Calculated properties

The band of the antisymmetric Hf-O stretch of OH bonded to Hf (mixed with the motion of the slab's own bonds; one mode per cell) at the reacting site before the step O-H* + O-Hf(OH)3* → (O)2Hf(OH)2* + H2O (earlier: HfCl4 binds at O-H and loses Cl as HCl, then H2O replaces the grafted group's Cl with OH, releasing HCl (three times)) on amorphous SiO₂ slab bearing 4.1 OH per square nanometer of surface (1.5 nm² surface cell) was studied in r²SCAN+rVV10 (remark: one small patch, and a learned potential made the glass; less sure, as it couples to atoms that were held), where its band composition (share of the assigned motion) equals 51 %.